{"formula": "Hf2ZrS5Se", "sg": "P3m1, #156", "case": "+0.75% biaxial strain in the (0001) plane", "xc": "r2SCAN+D3(BJ)", "volume [Å³/atom]": 23.1}
{"formula": "Pb3Cd3S2Se4", "sg": "P4mm, #99", "case": "+0.8% biaxial strain in the (110) plane", "xc": "PET-OMat-S (machine-learned potential)", "energy relative to the unstrained cell [meV/atom]": 1.118, "mean in-plane stress, positive in tension [GPa]": 0.836}
{"formula": "RuIrSi4", "sg": "R-3m, #166", "xc": "DFT (PBE)", "volume [Å³/atom]": 15.3}
{"formula": "Sr2SnTiO6", "sg": "P4/mmm, #123", "xc": "DFT (PBE)", "energy of formation [eV/atom]": -2.66}